{"formula": "wurtzite AlN", "sg": "P63mc", "case": "Zr on Al's site next to interstitial H, charge -1, spin 1/2, about Cs symmetry, nucleus: N with 3 Al at 1.81 to 1.90 Å and 1 Zr at 2.09 Å, 2.09 Å from the atom with the most spin, mean of 2 alike", "xc": "r²SCAN on HSE06 geometries", "remark": "in a test radical the isotropic part was over 25% off the all-electron value", "isotropic hyperfine parameter A_iso of ¹⁴N [MHz]": 6.03, "dipolar hyperfine coupling T of ¹⁴N (A∥ = A_iso + 2T) [MHz]": 1.80}